Computed values

Q: What does r2SCAN+rVV10 give for tetrakis(dimethylamido)hafnium adsorbed on a full inhibitor layer of (dimethylamino)dimethyl(octyl)silane (bound by SiMe2(nOct)(NMe2) → SiC12H28N* + ½ H2; 1.3 per nm²) on clean (111) facet of Cu (surface cell area 1.48 nm²)?
A: The shortest distance from the molecule's H to an inhibitor's H is 2.13 Å, the height of the precursor's Hf above the undisturbed layer's top heavy atom is 1.8 Å and the net Bader charge of the adsorbed molecule is 0.02 e.

Task: estimate the r2SCAN+rVV10 result for tricarbonyl(trimethylenemethane)ruthenium adsorbed on a full inhibitor layer of butylphosphonic acid (bound by BuPO3H2 + OH* → PC4H10O3* + H2O; 5.4 per nm²) on amorphous Al2O3 with 7.2 OH per nm² (1.11 nm² cell) (remark: one patch of a glass that a learned potential made; the reference layer relaxed to a lower form; the slab has a lower form).
Answer: shortest distance from the molecule's H to an inhibitor's H 2.22 Å, height of the precursor's Ru above the undisturbed layer's top heavy atom 0.7 Å and net Bader charge of the adsorbed molecule -0.01 e

Q: What does r2SCAN+rVV10 give for methoxo(methyl)bis(methylcyclopentadienyl)hafnium adsorbed on a full inhibitor layer of butanethiol (bound by BuSH → C4H9S* + ½ H2; 5.7 per nm²), less one molecule per cell, on bare Ru(0001) (1.57 nm² cell)?
A: The shortest distance from the molecule's H to an inhibitor's H is 2.20 Å, the height of the precursor's Hf above the undisturbed layer's top heavy atom is 2.4 Å and the net Bader charge of the adsorbed molecule is 0.01 e.

Q: What does r2SCAN+rVV10 give for tetrakis(tert-butoxo)hafnium adsorbed on a full inhibitor layer of trimethoxy(propyl)silane (bound by Si(nPr)(OMe)3 + H* → SiC5H13O2* + CH4O; 2.5 per nm²), less one molecule per cell, on amorphous HfO2 with 6.7 OH/nm² (surface cell area 1.19 nm²) (remark: crowded by its periodic images; one patch of a glass that a learned potential made)?
A: The shortest distance from the molecule's H to an inhibitor's H is 2.11 Å, the height of the precursor's Hf above the undisturbed layer's top heavy atom is 1.5 Å and the net Bader charge of the adsorbed molecule is 0.01 e.

Q: What does r2SCAN+rVV10 give for tricarbonyl(2,3-dimethylbutadiene)ruthenium adsorbed on a full inhibitor layer of butanal (bound by butanal → C4H7O* + ½ H2; 5.6 per nm²), less one molecule per cell, on pristine TiN(100) (surface cell area 1.78 nm²) (remark: its electronic state is in doubt)?
A: The shortest distance from the molecule's H to an inhibitor's H is 2.15 Å, the height of the precursor's Ru above the undisturbed layer's top heavy atom is 1.5 Å and the net Bader charge of the adsorbed molecule is -0.01 e.

Task: estimate the r2SCAN+rVV10 result for pentakis(dimethylamido)tantalum adsorbed on a full inhibitor layer of bis(dimethylamino)dimethylsilane (bound by SiMe2(NMe2)2 → SiC4H12N* + C2H6N*; 1.3 per nm²) on clean (110) facet of W (surface cell area 1.48 nm²).
Answer: shortest distance from the molecule's H to an inhibitor's H 2.12 Å, height of the precursor's Ta above the undisturbed layer's top heavy atom 3.7 Å and net Bader charge of the adsorbed molecule 0.00 e

Q: What does r2SCAN+rVV10 give for bis(cyclopentadienyl)dihydridomolybdenum adsorbed on a full inhibitor layer of aniline (bound by aniline → C6H6N* + ½ H2; 2.6 per nm²) on clean (110) facet of Mo (surface cell area 1.54 nm²)?
A: The shortest distance from the molecule's H to an inhibitor's H is 2.02 Å, the height of the precursor's Mo above the undisturbed layer's top heavy atom is 3.6 Å and the net Bader charge of the adsorbed molecule is 0.01 e.

Q: What does r2SCAN+rVV10 give for tris(dimethylamino)silane adsorbed on a full inhibitor layer of (dimethylamino)trimethylsilane (bound by SiMe3(NMe2) + H* → SiC3H9* + C2H7N; 2.8 per nm²) on amorphous SiO2 with 4.1 OH/nm² (surface cell area 1.45 nm²) (remark: one patch of a glass that a learned potential made; the slab has a lower form)?
A: The shortest distance from the molecule's H to an inhibitor's H is 2.25 Å, the height of the precursor's Si above the undisturbed layer's top heavy atom is 1.4 Å and the net Bader charge of the adsorbed molecule is 0.01 e.

Q: What does r2SCAN+rVV10 give for bis(cyclopentadienyl)ruthenium adsorbed on a full inhibitor layer of acetylacetone (enol) (bound by Hacac + NH2* → C5H7O2* + NH3; 3.4 per nm²), less one molecule per cell, on amorphous Si3N4 with 4.3 NH2 and 4.3 NH per 100 Å² of surface (surface cell area 1.16 nm²) (remark: one patch of a glass that a learned potential made; the slab has a lower form)?
A: The shortest distance from the molecule's H to an inhibitor's H is 2.11 Å, the height of the precursor's Ru above the undisturbed layer's top heavy atom is 1.6 Å and the net Bader charge of the adsorbed molecule is 0.01 e.